Calculated properties

the gas-phase ligand exchange SiBr4 + AlH3 → SiHBr3 + AlH2Br by transition-state theory with Eckart tunneling on ωB97M-V//ωB97X-D3(BJ) (remark: not checked against measurements; overstated, as the saddle lies below the reactants) → log10 rate constant (cm3 molecule-1 s-1, 100 °C, high-P limit) -14.7, log10 rate constant (cm3 molecule-1 s-1, 200 °C, high-P limit) -14.4, log10 rate constant (cm3 molecule-1 s-1, 300 °C, high-P limit) -14.2, log10 rate constant (cm3 molecule-1 s-1, 400 °C, high-P limit) -14.0
gas-phase addition reaction of MoO2Cl2 with SiH2Cl2 giving MoO(SiH2ClO)Cl3 by transition-state theory with Eckart tunneling on CCSD(T)//ωB97X-D3(BJ) (remark: not checked against measurements; may be far slower at low pressure; its basis overbinds saddles with such heavy atoms, so the barrier is probably too low) → log10 rate constant (cm3 molecule-1 s-1, 100 °C, high-P limit) -27.3, log10 rate constant (cm3 molecule-1 s-1, 200 °C, high-P limit) -24.7, log10 rate constant (cm3 molecule-1 s-1, 300 °C, high-P limit) -23.1, log10 rate constant (cm3 molecule-1 s-1, 400 °C, high-P limit) -21.9
the gas-phase ligand exchange Ni(CH2CHCH2)2 + SiH2Cl2 → Ni(CH2CHCH2)Cl + SiH2ClCH2CHCH2 by transition-state theory with Eckart tunneling on r2SCAN-D4//ωB97X-D3(BJ) (remark: not checked against measurements) → log10 rate constant (cm3 molecule-1 s-1, 100 °C, high-P limit) -22.7, log10 rate constant (cm3 molecule-1 s-1, 200 °C, high-P limit) -21.1, log10 rate constant (cm3 molecule-1 s-1, 300 °C, high-P limit) -20.1, log10 rate constant (cm3 molecule-1 s-1, 400 °C, high-P limit) -19.3
gas-phase reaction Ru(tmm)(CO)2 + HOSiH2OSiH2OH → RuH(OSiH2OSiH2OH)(tmm)(CO)2, second reactant: a molecular model of a pair of neighbouring silanols; surface modeled: silica; tmm: trimethylenemethane by transition-state theory with Eckart tunneling on ωB97M-V//ωB97X-D3(BJ) (remark: not checked against measurements; in ωB97M-V at 300 °C it's limited by the product's own Gibbs energy, so only an upper bound; the pair has a much lower bound form, so the molecule may stay on the site instead; the new group bends back onto the metal, which a surface may not allow; a proton relay through the neighboring OH wasn't searched, and can be far lower; a species has a lower, rearranged form; needs a change of spin, so may be far slower; a species is a high-lying triplet, not what would really form) → log10 of the high-pressure-limit rate constant (cm³ molecule⁻¹ s⁻¹) for the singlet pathway at 100 °C -32.8, log10 of the high-pressure-limit rate constant (cm³ molecule⁻¹ s⁻¹) for the singlet pathway at 200 °C -29.1, log10 of the high-pressure-limit rate constant (cm³ molecule⁻¹ s⁻¹) for the singlet pathway at 300 °C -26.5, log10 of the high-pressure-limit rate constant (cm³ molecule⁻¹ s⁻¹) for the singlet pathway at 400 °C -24.7
the gas-phase addition WOCl4 + NH3 → W(NH2)(OH)Cl4 by transition-state theory with Eckart tunneling on PW6B95-D3(BJ)//ωB97X-D3(BJ) (remark: not checked against measurements; may be far slower at low pressure) → log10 rate constant (cm3 molecule-1 s-1, 100 °C, high-P limit) -30.6, log10 rate constant (cm3 molecule-1 s-1, 200 °C, high-P limit) -27.0, log10 rate constant (cm3 molecule-1 s-1, 300 °C, high-P limit) -24.5, log10 rate constant (cm3 molecule-1 s-1, 400 °C, high-P limit) -22.8
gas-phase ligand exchange Co(acac)2 + BH3 → CoH(acac) + BH2OC(CH3)(CHC(CH3)(O)), acac: acetylacetonate by transition-state theory with Eckart tunneling on ωB97M-V//ωB97X-D3(BJ) (remark: not checked against measurements) → log10 rate constant (cm3 molecule-1 s-1, 100 °C, high-P limit) -17.1, log10 rate constant (cm3 molecule-1 s-1, 200 °C, high-P limit) -16.3, log10 rate constant (cm3 molecule-1 s-1, 300 °C, high-P limit) -15.8, log10 rate constant (cm3 molecule-1 s-1, 400 °C, high-P limit) -15.4
exchange reaction Si(CH3)4(g) + AlH3(g) → SiH(CH3)3(g) + AlH2(CH3)(g) by transition-state theory with Eckart tunneling on ωB97M-V//ωB97X-D3(BJ) (remark: not checked against measurements) → log10 rate constant (cm3 molecule-1 s-1, 100 °C, high-P limit) -26.6, log10 rate constant (cm3 molecule-1 s-1, 200 °C, high-P limit) -23.9, log10 rate constant (cm3 molecule-1 s-1, 300 °C, high-P limit) -22.1, log10 rate constant (cm3 molecule-1 s-1, 400 °C, high-P limit) -20.8
the gas-phase reaction Si(CH3)3(N(CH3)2) + Si(NH2)4 → Si(CH3)3(NH2) + Si(NH2)3(N(CH3)2), second reactant: a molecular model of an amino group; surface modeled: silicon nitride by transition-state theory with Eckart tunneling on PBE0-D3(BJ)//ωB97X-D3(BJ) (remark: not checked against measurements) → log10 rate constant (cm3 molecule-1 s-1, 100 °C, high-P limit) -32.9, log10 rate constant (cm3 molecule-1 s-1, 200 °C, high-P limit) -29.6, log10 rate constant (cm3 molecule-1 s-1, 300 °C, high-P limit) -27.4, log10 rate constant (cm3 molecule-1 s-1, 400 °C, high-P limit) -25.9
Al(CH3)3 + CH3OH → Al(CH3O)(CH3)2 + CH4 (gas-phase protonolysis) by transition-state theory with Eckart tunneling on r2SCAN-D4//ωB97X-D3(BJ) (remark: the same calculation in ωB97M-V missed its lab check on rates; overstated, as the saddle lies below the reactants) → log10 rate constant (cm3 molecule-1 s-1, 100 °C, high-P limit) -9.6, log10 rate constant (cm3 molecule-1 s-1, 200 °C, high-P limit) -10.2, log10 rate constant (cm3 molecule-1 s-1, 300 °C, high-P limit) -10.7, log10 rate constant (cm3 molecule-1 s-1, 400 °C, high-P limit) -11.1
the gas-phase ligand exchange MoO2Cl2 + SiH2I2 → MoO2ClI + SiH2ClI by transition-state theory with Eckart tunneling on CCSD(T)//ωB97X-D3(BJ) (remark: not checked against measurements; its basis overbinds saddles with such heavy atoms, so the barrier is probably too low) → log10 rate constant (cm3 molecule-1 s-1, 100 °C, high-P limit) -27.6, log10 rate constant (cm3 molecule-1 s-1, 200 °C, high-P limit) -25.0, log10 rate constant (cm3 molecule-1 s-1, 300 °C, high-P limit) -23.3, log10 rate constant (cm3 molecule-1 s-1, 400 °C, high-P limit) -22.1
gas-phase reaction Hf(CH3CH(CH3)O)4 + SiH3OH → Hf(CH3CH(CH3)O)3(OSiH3) + CH3CH(CH3)OH, second reactant: a molecular model of a lone silanol, in its smallest model; surface modeled: silica by transition-state theory with Eckart tunneling on PW6B95-D3(BJ)//ωB97X-D3(BJ) (remark: not checked against measurements; overstated, as the saddle lies below the reactants) → log10 rate constant (cm3 molecule-1 s-1, 100 °C, high-P limit) -12.2, log10 rate constant (cm3 molecule-1 s-1, 200 °C, high-P limit) -13.2, log10 rate constant (cm3 molecule-1 s-1, 300 °C, high-P limit) -13.9, log10 rate constant (cm3 molecule-1 s-1, 400 °C, high-P limit) -14.3
the gas-phase abstraction SiH(CH3)3 + H → Si(CH3)3 + H2 by transition-state theory with Eckart tunneling on ωB97M-V//ωB97X-D3(BJ) (remark: a lower saddle may exist) → log10 rate constant (cm3 molecule-1 s-1, 100 °C, high-P limit) -12.1, log10 rate constant (cm3 molecule-1 s-1, 200 °C, high-P limit) -11.7, log10 rate constant (cm3 molecule-1 s-1, 300 °C, high-P limit) -11.4, log10 rate constant (cm3 molecule-1 s-1, 400 °C, high-P limit) -11.2
exchange reaction TiI4(g) + TiCl4(g) → TiClI3(g) + TiCl3I(g) by transition-state theory with Eckart tunneling on PBE0-D3(BJ)//ωB97X-D3(BJ) (remark: not checked against measurements) → log10 rate constant (cm3 molecule-1 s-1, 100 °C, high-P limit) -16.6, log10 rate constant (cm3 molecule-1 s-1, 200 °C, high-P limit) -16.3, log10 rate constant (cm3 molecule-1 s-1, 300 °C, high-P limit) -16.1, log10 rate constant (cm3 molecule-1 s-1, 400 °C, high-P limit) -15.9
gas-phase reaction Hf(CH3)2Cp2 + C6H5OH → Hf(OC6H5)(CH3)Cp2 + CH4, second reactant: a molecular model of a phenolic hydroxyl; surface modeled: an oxidised carbon mask, or a resist by transition-state theory with Eckart tunneling on PBE0-D3(BJ)//ωB97X-D3(BJ) (remark: not checked against measurements) → log10 rate constant (cm3 molecule-1 s-1, 100 °C, high-P limit) -20.0, log10 rate constant (cm3 molecule-1 s-1, 200 °C, high-P limit) -19.5, log10 rate constant (cm3 molecule-1 s-1, 300 °C, high-P limit) -19.1, log10 rate constant (cm3 molecule-1 s-1, 400 °C, high-P limit) -18.8
gas-phase reaction C6H5NH2 + Si(OH)3(Si(OH)3) → SiH(OH)3 + Si(OH)3(NHC6H5), second reactant: a molecular model of an oxygen vacancy, which is an Si-Si bond; surface modeled: silica by transition-state theory with Eckart tunneling on PW6B95-D3(BJ)//ωB97X-D3(BJ) (remark: not checked against measurements; another path may be far faster) → log10 rate constant (cm3 molecule-1 s-1, 100 °C, high-P limit) -32.0, log10 rate constant (cm3 molecule-1 s-1, 200 °C, high-P limit) -28.9, log10 rate constant (cm3 molecule-1 s-1, 300 °C, high-P limit) -26.8, log10 rate constant (cm3 molecule-1 s-1, 400 °C, high-P limit) -25.4
gas-phase reaction MoOF4 + C6H5OH → MoO(OC6H5)F3 + HF, second reactant: a molecular model of a phenolic hydroxyl; surface modeled: an oxidised carbon mask, or a resist by transition-state theory with Eckart tunneling on PBE0-D3(BJ)//ωB97X-D3(BJ) (remark: not checked against measurements) → log10 rate constant (cm3 molecule-1 s-1, 100 °C, high-P limit) -17.9, log10 rate constant (cm3 molecule-1 s-1, 200 °C, high-P limit) -17.3, log10 rate constant (cm3 molecule-1 s-1, 300 °C, high-P limit) -16.9, log10 rate constant (cm3 molecule-1 s-1, 400 °C, high-P limit) -16.6